Compound  Space group  System  Functional  Remark  Result
HfZrO4  Pc, monoclinic  substitutional N on the O site, O site, CN = 2 Hf + 1 Zr, ⟨d⟩ = 2.11 Å, M = 1 μB (q = 0) and 0 μB (q = -1), metastable geometry for q = -1  HISS  one charge is never the lowest (negative U); the host also self-traps holes; such values missed their lab check  vertical photoluminescence energy for hole capture at charge -1 1.62 eV; Franck-Condon photoionization energy for hole release from charge 0 4.29 eV
near-interface In vacancy in Al2O3/In0.5Ga0.5As(110)  -  depth 7.0 Å in In0.5Ga0.5As from interface 2, the lower (110) In0.5Ga0.5As face in contact with Al2O3, bonded to 4 As  HSE06 hybrid DFT  one site in one model; a metastable level; this method missed its lab check; includes rebonding  Franck–Condon (vertical) charge transition level, -2 → -1, above the In0.5Ga0.5As valence band edge 0.07 eV; Franck-Condon shift in the final state of the -2 → -1 charge transition 0.35 eV; 1D configuration coordinate offset ΔQ, charge states -1/-2 19.5 amu^½ Å
(101) face of α-cristobalite (SiO2) bearing 4.9 single silanols (≡Si–OH) per square nanometre  -  reaction O-Si(SiCl3)Cl2* + glycol → O-Si(SiCl3)Cl(OCH2CH2OH)* + HCl (co-reactant's ligand exchange; following O-H* + Si2Cl6 → O-Si(SiCl3)Cl2* + HCl; the grafted Si is bonded to one O of the surface; SiCl3 = trichlorosilyl), 1.63 nm² supercell  HSE06-D3(BJ)//r2SCAN+rVV10  -  calculated thin-slab E_g including surface states prior to reaction 6.80 eV; ε_HOMO of the starting slab relative to the vacuum level -8.32 eV; slab LUMO energy relative to vacuum before the reaction step -1.52 eV; calculated E_LUMO − E_HOMO of the thin slab in the TS configuration (surface states counted) 6.29 eV; calculated thin-slab E_g including surface states after reaction and desorption of any gaseous byproduct 6.65 eV; position of the slab's highest filled level on the vacuum scale following the reaction and release of any volatile product -7.83 eV
gaseous Si(CH2SiMe3)Cl3  -  name: trichloro(trimethylsilylmethyl)silane  binary-encounter-Bethe (BEB) theory on G0W0 levels//ωB97X-D3(BJ)  this method missed its lab check  σ_max (total electron-impact ionization) 28.6 Å²
NH2/NH-terminated β-Si3N4(0001) (6.0 NH2 nm⁻², 6.0 NH nm⁻²)  -  band of the bend of NH bonded to two Si (mixed with the bend of CH bonded to two C and Ru; 2 modes per cell) at the reacting site after the step N-H* + Ru(EtCp)(dmpd) → N-Ru(EtCp)* + Hdmpd (dmpd = 2,4-dimethylpentadienyl), cell area 1.5 nm²  r2SCAN+rVV10  the product may have lower forms  contribution of the assigned motion to the band 41 %
one Zr atom on substrate-free monolayer 1H-MoSe2 with a Mo-centred vacancy complex that includes all six Se neighbours, three from each face  -  -  HSE06+rVV10 on r2SCAN+rVV10 geometries  the same calculation in r2SCAN+rVV10 missed its lab check; includes a lasting relaxation of the sheet; the empty opening is metastable  binding strength at the deepest site, measured from the isolated atom (positive if bound) 9.50 eV; ΔE_TS for atom permeation, referenced to the gas-phase atom -8.65 eV; most favorable site energy, adatom on the perfect sheet as reference -6.92 eV; saddle-point energy for permeation through the sheet, relative to an adatom on the pristine sheet -6.07 eV
an N vacancy with added H and F near the interface of Al2O3 on GaN(0001)  -  1.5 Å into the GaN from interface 1, the Ga face, (0001), of GaN against Al2O3  HSE06 hybrid DFT  one site in one model; its depth differs with its charge; this method missed its lab check  Fermi-contact term A_iso for Ga-69, atom of highest spin density, q = +2 740.8 MHz
a single In adatom at an A step (with a square microfacet) of Pt(111)  -  -  transition-state theory on RPBE with PBEsol's prefactor  the same calculation in r2SCAN+rVV10 missed its lab check on barriers; only a scale, as the barrier is under 3 kT  hop-over (roll-over) step-descent rate per path at 250 °C 1.4e+11 s⁻¹; hop-over (roll-over) step-descent rate per path at 400 °C 2.4e+11 s⁻¹
Ta  P42/mnm, tetragonal  H at an interstitial site, additional low-lying site, H in 4-fold Ta coordination, offset by 1.93 Å from the nearest unrelaxed Ta position  PBEsol on rescaled r2SCAN geometries  not checked against measurements  energy relative to the most stable r2SCAN site (H with 4 Ta neighbors) excluding zero-point energy 0.04 eV
gallium zinc oxide (amorphous, 5 Ga per 1 Zn)  -  O atom (bonded to 3 Ga and 1 Zn; 2.41 Å from the defect) at an O vacancy holding two H (charge 0; as two H on metals; the missing O was bonded to 3 Ga; nearest metals Ga at 1.9 Å, Ga at 2.1 Å, Ga at 2.6 Å, Ga at 3.0 Å and Ga at 3.4 Å)  LAK on r2SCAN geometries  such values missed their lab check; a learned potential made the glass  NQCC C_Q for ¹⁷O 4.28 MHz
monoclinic ZrO2  P21/c  Cl on O's site next to Nb on Zr's site, charge 0, spin 1, on the O site with 3 Zr at a mean 2.09 Å, about C1 symmetry, nucleus: O with 3 Zr at 2.14 to 2.29 Å and 1 Nb at 2.23 Å, 2.23 Å from the atom with the most spin  r2SCAN on HSE06 geometries  -  ¹⁷O quadrupole coupling constant -1.53 MHz; spin density integrated over the atom's Voronoi cell 0.053 electrons
single H trapped at an O vacancy in amorphous In–La–O with an In:La cation ratio of 5:1  -  charge state 0, H bonded to In (1.79 Å) and La (2.87 Å), closest O 2.62 Å away from H  r2SCAN meta-GGA  a learned potential made the glass  Bader charge on H -0.41 e
the reaction Cu(P(CH3)3)(Cp)* → Cu(cyclo[CCHCHCHCH])(P(CH3)3)* + H* on Cu(111)  -  -  optB88-vdW//rev-vdW-DF2  the same calculation in rev-vdW-DF2 missed its lab check  reaction barrier measured from the adsorbed reactant 1.41 eV; apparent activation barrier, referenced to the gas-phase reactant -0.45 eV
a-InGaZnO (In:Ga:Zn = 1:3:6)  -  Zn atom (bonded to 4 O; 3.95 Å from the defect) at interstitial H (charge +1; as a hydroxyl; nearest metals Zn at 2.5 Å, Zn at 2.5 Å, Zn at 2.6 Å, Ga at 3.1 Å and In at 3.6 Å)  LAK on r2SCAN geometries  such values missed their lab check; a learned potential made the glass; includes a lasting rearrangement of the glass  ⁶⁷Zn quadrupole coupling C_Q (eQV_zz/h) -11.7 MHz
corundum (Al2O3)  -  substitutional C on the O site, net magnetization 0 μB (q = +6), 1 μB (q = +5), metastable geometry for q = +5  HISS  it has rearranged away from the named sites; one charge is never the lowest (negative U); the same atoms are lower as another defect; an unsure charge correction  mass-weighted lattice relaxation ΔQ between the +6 and +5 charge states 2.88 amu^½ Å; largest atomic displacement between the +6 and +5 charge states 0.39 Å
lone In ad-atom directly on RuO2(110), with no layer in between  -  without surface reaction  RPBE  the same calculation in r2SCAN+rVV10 missed its lab check; the slab's magnetism may be an artefact  E_b = E_slab + E_atom − E_slab+atom 2.58 eV